At the r2SCAN+D4 level, rhombohedral B4C in R-3m shows a bulk modulus K of 238 GPa. Experimentally, it has a bulk modulus of 253.7 GPa (298 K).